CaNbO3 (space group R3c) by DFT (r2SCAN) -> density 4.84 g/cm³, energy above competing phases 84 meV/atom, cohesive energy 6.44 eV/atom, states at Fermi level 0.32 per eV per atom
Ni3RuSb3 (space group Cmcm) by r2SCAN+rVV10 (remark: the magnetic order is undecided) -> magnetic moment 0.09 μB/atom
Cs2(H3PO4)(SeO4) (space group P2_1/c) by DFT (r2SCAN) -> formation energy -1.61 eV/atom
NaCrTe2 (space group P63mc) by DFT (r2SCAN) -> density 5.20 g/cm³, energy above competing phases 6 meV/atom, cohesive energy 3.04 eV/atom
O3-type NaCrS2 (space group R-3m) by hybrid DFT (HSE06) -> calculated least direct gap 2.83 eV
W2Mo2Mn3 (space group P6/mmm) by DFT-PBEsol -> density 12.92 g/cm³, energy above competing phases 68 meV/atom, states at Fermi level 1.32 per eV per atom
BaMgTiTe4 (space group I-4) by DFT (r2SCAN) -> formation energy -1.14 eV/atom
L21 ScCo2Si by DFT (r2SCAN) -> volume 12.5 Å³/atom